Calculated properties

[RPBE on r2SCAN geometries] HfN (Fm-3m), Ir migration by the vacancy mechanism, on N's site, paired with a vacancy of N (remark: the same calculation in r2SCAN missed its lab check): extrinsic diffusion activation energy (fixed vacancy concentration) = 2.93 eV
[r2SCAN+rVV10] In-doped rutile TiO₂ with 2 In replacing Ti and 2 interstitial H per 8 formula units, lowest arrangement found, stress-free, space group Pm, the ideal rutile cell's axes a ≤ b (remark: not checked against measurements; another form of the cell is lower in this method): length of lattice vector a = 4.564 angstrom, unit cell parameter b = 4.818 angstrom, unit cell parameter c = 3.055 angstrom, unit-cell volume per formula unit (V/Z) = 33.55 Å³, maximum deviation of the cell angles from 90° = 2.8 deg
[DFT-HSE06] B on Si's site with added H near the interface of pseudomorphic Si0.75Ge0.25 on Si(001), 0.7 Å into the Si from interface 1 (remark: one site in one model; the passivant doesn't stay bonded at the defect; this method missed its lab check): isotropic 1H hyperfine splitting constant of the atom bearing the most spin density, in the -1 charge state = 488.9 MHz
[DFT-r2SCAN] grain boundary diffusion of Mo along the Σ3(112)[11̄0] symmetric tilt boundary of fcc Rh (remark: this method missed its lab check): E_seg relative to the most stable bulk Rh site (negative = bound) = -0.07 eV
[DFT-HSE06] polar Pca2₁ Hf₀.₅Zr₀.₅O₂ with cation-site Y and anion-site H fractions of 6.25% and 3.12% respectively, stress-free, one quasi-random Hf15Zr15Y2O62H2 cell (remark: not checked against measurements): theoretical E_gap (counting any defect levels) = 5.68 eV
[TASK] an O vacancy near the interface of SiO2 on 4H-SiC(1-100), 2.0 Å into the amorphous SiO2 from interface 1, at a site bonded to 2 Si (remark: one site in one model; one charge is only metastable; a nearby site is lower; a lower state of another sort isn't counted; the same calculation in HSE06 missed its lab check): (+2/0) charge transition level above the VBM of 4H-SiC = -0.54 eV, (+1/0) charge transition level above the VBM of 4H-SiC = -0.92 eV
[HSE06-D3(BJ)//r2SCAN+rVV10] fluorinated m-ZrO₂(1̄11) with 18.0 F/nm², reaction Zr* + F* + H2O(g) → Zr(OH)* + HF(g) at a top Zr atom (originally bonded to 6 F; already out on the surface, 6.4 Å from its lattice site), in a rebuilt form of the surface, 1.33 nm² cell (remark: not checked against measurements; includes a rearrangement of the surface; the surface has many rebuilt forms, and lower ones may exist; the surface is metastable, as it has a lower form): energy of reaction for ligand uptake = 0.46 eV
[r2SCAN+rVV10 + transition-state theory with a kT/h prefactor] Si dangling bond (Si_2O≡Si•) near the interface of the HfO₂/SiO₂ stack with Si(001) (model 2), 0.5 Å into the Si from interface 1, the upper (001) face of Si against SiO2, total charge 0, reaction: Si• + HCl → Si-Cl + H (remark: one path at one site in one model; not checked against measurements): order of magnitude, log10(k/s⁻¹), of the forward rate with zero-point vibrational energy correction at 125 °C = 8.1, order of magnitude, log10(k/s⁻¹), of the forward rate with zero-point vibrational energy correction at 400 °C = 10.3, log10(k_reverse [s⁻¹]) at 125 °C, incl. ZPE = 7.4, log10(k_reverse [s⁻¹]) at 400 °C, incl. ZPE = 9.9
[DFT-PBEsol] copper (Fm3̄m, cubic), randomly distributed Pd_Cu substitutional defects, 25.0 per 100 lattice sites: typical dNN(Pd–Pd) = 2.64 angstrom, typical distance d(Pd–Cu) to the closest Cu atom = 2.54 angstrom, typical dNN(Cu–Cu) = 2.51 angstrom
[binary-encounter-Bethe (BEB) theory on G0W0 levels//ωB97X-D3(BJ)] gaseous C2F5CN, name: pentafluoropropionitrile (remark: not checked against measurements): electron impact energy at maximum σ_ion = 112 eV
[HISS] alpha-quartz silica (P3₂21, trigonal), P-on-Si substitution neighboring interstitial H (P_Si–Hᵢ), net spin 0 μB at charge +2 and 1 μB at charge +1 (remark: it has rearranged away from the named sites; one charge is never the lowest (negative U); the pair isn't bound at some charges; one vibration describes it poorly; such values missed their lab check): SHR in charge state +2, from the geometry of charge state +1 = 73, effective phonon energy at charge +2, +2/+1 configuration coordinate = 67 meV, effective phonon energy at charge +1, +2/+1 configuration coordinate = 40 meV
[HSE06 on r2SCAN+rVV10 geometries] Si_Hf–V_O complex at the 180° (010) domain wall in orthorhombic Pca2_1 HfO₂, with the tetragonal pattern kept and the polar layers in register, charge 0, defect at (0, 0, 0) and (0.25, -0.25, 0.25) of the non-polar parent's cell, 3-fold O site, one defect per 53 Å² of wall, wall moving with oxygen staying in its cation tetrahedron (remark: not checked against measurements): clean-wall barrier for an equal wall area = 0.254 eV
[LAK on r2SCAN geometries] amorphous In-Ga-Zn oxide (In:Ga:Zn = 2:1:3), O atom (bonded to 1 In and 2 Zn at 1.87 to 2.05 Å), defect-free, quenched sample 7 (remark: such values missed their lab check; a learned potential made the glass): ¹⁷O quadrupole coupling constant (C_Q) = 5.21 MHz
[DFT-HSE06] interstitial H near the interface of SiO2 on Si0.75Ge0.25(110) strained to Si, 0.2 Å into the Si0.75Ge0.25 from interface 1, bonded to 1 Si at charge +1, bonded to 1 Si at charge -1 (remark: one site in one model; its rebonding leaves an atom further out short of a bond; its depth differs with its charge; this method missed its lab check; includes rebonding): ΔQ (+1/-1) = 14.1 amu^½ Å
[rev-vdW-DF2] substrate-free 1L-BiOCl with one adsorbed Cl atom (remark: such values missed their lab check): (0/−) level relative to the valence band maximum = 0.97 eV, (0/−) level's depth below the conduction band minimum = 1.78 eV, CTL (0/-1) w.r.t. vacuum = -6.69 eV
[optB88-vdW//rev-vdW-DF2] reaction TiCl₄* + SiCl₃* → TiCl₃* + SiCl₄* on the Si/Ti-terminated Ti₅Si₃(0001) surface (remark: this method puts whole depositions too far uphill; the program warned about an electronic state): reaction energy with each species adsorbed separately = 0.22 eV
[DFT-HSE06] interstitial hydrogen near the Si(001)/SiO₂ interface (model 2), 1.1 Å into the Si from interface 1, bonded to 2 Si at charge +1, bonded to 1 Si at charge -1 (remark: one site in one model; a metastable level; includes a wider rearrangement of the stack; its depth differs with its charge; this method missed its lab check): Et − Ev (0/-1), Si = 0.68 eV, E_CBM(Si) − ε(0/-1) = 0.45 eV, (0/-1) charge transition level above the a-SiO₂ VBM = 4.44 eV, (0/-1) charge transition level below the CBM of amorphous SiO₂ = 3.03 eV
[ωB97X-D3(BJ)] gaseous ScCl2(OtBu), name: (tert-butoxo)dichloroscandium: Hirshfeld partial charge on scandium = 0.71 e, Hirshfeld atomic charge of each Cl = -0.28 e, total Hirshfeld charge of the OC(CH₃)₃ fragment = -0.15 e
[r2SCAN+rVV10] a rearranged form of bare β-Si3N4(0001), after adsorbing 2.7 HF per nm², 1.50 nm² cell (remark: a rebuilt layer, which a real surface needn't reach): vacuum-level shift ΔE_vac from the unmodified surface, with the slab-interior potential as reference = -0.45 eV
[PBE0-D3(BJ)/SMD//B3LYP-D4] reaction H₃PO₄ + Hf(OH)₃(OHfF₂(OH)) → P(O)(OH)₂(OHfF₂(OH)) + Hf(OH)₄ in water, undissociated molecules at 1 mol/L in pure water, no explicit solvent (remark: checked against only a few measurements): ΔG_rxn at 25 °C = -9.4 kJ/mol
[G0W0@ωB97X-D3(BJ)//ωB97X-D3(BJ)] gaseous PH(NEt2)2, name: bis(diethylamino)phosphine: binding energy of occupied level 13, counted from the highest, with levels of like energy grouped = 14.8 eV, binding energy of occupied level 14, counted from the highest, with levels of like energy grouped = 15.6 eV, binding energy of occupied level 15, counted from the highest, with levels of like energy grouped = 16.1 eV, binding energy of occupied level 16, counted from the highest, with levels of like energy grouped = 16.6 eV, binding energy of occupied level 17, counted from the highest, with levels of like energy grouped = 18.1 eV, binding energy of occupied level 18, counted from the highest, with levels of like energy grouped = 19.1 eV
[DFT-HSE06] nitrogen substituting for oxygen in amorphous gallium zinc oxide with Ga:Zn = 1:1, mean over 7 sites with 2 Ga + 1 Zn around the replaced O (remark: a learned potential made the glass; not checked against measurements, and a related check on crystals missed; the RPA puts such levels lower in energy): (+/−) level's depth below the conduction band minimum = 1.45 eV
[DFT-r2SCAN] amorphous In-Ga oxide (In:Ga = 3:1), O atom (bonded to 3 In and 1 Ga; 3.84 Å from the defect) at interstitial H (charge -1; as a hydroxyl; nearest metals In at 2.4 Å, In at 2.6 Å, In at 2.8 Å, In at 2.8 Å and In at 3.5 Å) (remark: not checked against measurements; a learned potential made the glass; it may ionize in a larger cell; metals trap two of the electrons, and in HSE06 such forms are almost never as stable as charge +1; includes a lasting rearrangement of the glass; without the cell's charged background, about 0.2 eV higher per unit of positive charge; with the core hole its sign may differ): initial-state contribution to the O 1s binding energy shift from the average over O atoms in the defect-free film = 0.16 eV, initial-state chemical shift of the O 1s XPS binding energy from the same atom's defect-free value = -0.26 eV
[BEEF-vdW on rev-vdW-DF2 geometries] bare monoclinic HfO2(-111), ordered monolayer of the carboxylic acid C12H25NO2 (R-COOH → RCOO* + H*, R = 11-aminoundecyl, H* on a surface anion) (remark: not checked against measurements; a small difference, which magnifies errors): energy change per molecule added on taking the packing density from 2.29 to 4.58 per nm² (negative if energy is released) = -1.8 eV
[DFT-HSE06] (V_As + H) near the interface of cation-terminated In₀.₅Ga₀.₅As(001) with overlying Al₂O₃, 2.0 Å into the In0.5Ga0.5As from interface 1, the upper cation-terminated (001) face of In0.5Ga0.5As against Al2O3 (remark: one site in one model): total spin moment in charge state 0 = 0.00 μ_B, shortest bond length of the H atom, to In, charge state 0 = 1.761 angstrom, intrinsic atomic orbital (IAO) partial charge of H in charge state 0 = -0.16 e
[LAK on r2SCAN geometries] amorphous In-Ga mixed oxide with a molar In-to-Ga ratio of 1:5, O atom (bonded to 2 In and 1 Ga at 1.82 to 2.35 Å), defect-free, quenched sample 8 (remark: such values missed their lab check; a learned potential made the glass): ¹⁷O quadrupole coupling constant (C_Q) = 4.08 MHz
[r2SCAN+rVV10] zinc-blende ZnS(110) with one H₂S per top-layer Zn, one third dissociated into SH and H, etch step *Zn + *SH + HF(g) + HF(g) → *Zn-F + HF(g) + H2S(g) (HF turning SH into H2S, with a second HF as the proton's relay), 1.22 nm² cell (remark: not checked against measurements; the reference surface relaxed to a lower form): total adsorption energy of both molecules before reaction, negative if bound = -1.04 eV, energy of reaction at the most favorable site found, from isolated reactants to desorbed products = 0.09 eV
[DFT-r2SCAN] amorphous Ga-Zn mixed oxide with a molar Ga-to-Zn ratio of 1:5, O atom (bonded to 4 Zn; 3.54 Å from the defect) at interstitial H (charge -1; as a hydroxyl; nearest metals Zn at 2.5 Å, Zn at 2.5 Å, Zn at 2.6 Å, Zn at 2.6 Å and Zn at 2.9 Å) (remark: not checked against measurements; a learned potential made the glass; it may ionize in a larger cell; metals trap two of the electrons, and in HSE06 such forms are almost never as stable as charge +1; includes a lasting rearrangement of the glass; without the cell's charged background, about 0.2 eV higher per unit of positive charge; with the core hole its sign may differ): initial-state contribution to the O 1s binding energy shift from the average over O atoms in the defect-free film = -0.22 eV, initial-state chemical shift of the O 1s XPS binding energy from the same atom's defect-free value = -0.34 eV
[LAK with a full core hole on r2SCAN geometries] amorphous In-Ga-Zn oxide (In:Ga:Zn = 2:1:2), mean spectrum of 8 random O atoms, defect-free, quenched sample 7, 1 eV broadening, energy scale calibrated to ZnO's measured peak (remark: not checked against measurements; a learned potential made the glass): peak absorption cross section at the oxygen K edge (1st peak out of 2) = 0.90 Mb, O K-edge XAS intensity at the top of peak 2 of 2 (as a cross section) = 0.80 Mb
[ωB97X-D3(BJ)] the gas-phase protolysis MoO2(acac)2 + N2H4 → MoO2(NH2NH)(acac) + Hacac, Hacac: acetylacetone (enol), acac: acetylacetonate: ΔS‡(298 K, 1 bar) relative to separated reactants on the singlet surface = -179.0 J/(mol K), ZPVE term in the enthalpy barrier for the singlet channel with respect to infinitely separated reactants = 1.1 kJ/mol
[DFT-r2SCAN] gallium nitride, Cd-on-Ga substitution neighboring interstitial F (Cd_Ga–Fᵢ), charge -1, C1 but nearly Cs symmetry, local vibrational mode: the highest of 8, mostly of atoms other than the defect's F: Δω_harm (¹⁴N → ¹⁵N at an N site 2.34 Å from the defect F) = -23.1 cm^-1
[transition-state theory on r2SCAN+rVV10] otherwise clean Si₀.₅Ge₀.₅(001)-(2×1) coherently strained to Si (−2.0% strain), reaction SiHCl* → SiCl* + H* (decomposition of an adsorbed fragment; the group's H moves to a surface Ge atom that is bonded to its site) bridging neighbouring atoms of two dimers in one row (Si and Si), 2.36 nm² cell (remark: this method missed its lab check on barriers; one random arrangement of the alloy; the reference surface relaxed to a lower form): lg(k/s⁻¹) at 400 °C = 6.4, lg(k/s⁻¹) at 600 °C = 7.9, lg(k/s⁻¹) at 800 °C = 9.0, lg(k/s⁻¹) at 1000 °C = 9.7